| Compound | Symmetry | Method | Density [g/cm³] | Energy above competing phases [meV/atom] | Cohesive energy [eV/atom] | States at Fermi level [per eV per atom] |
|---|---|---|---|---|---|---|
| Sc2InO | P6_3/mmc, No. 194 | r2SCAN meta-GGA | 5.47 | 93 | 5.15 | 0.26 |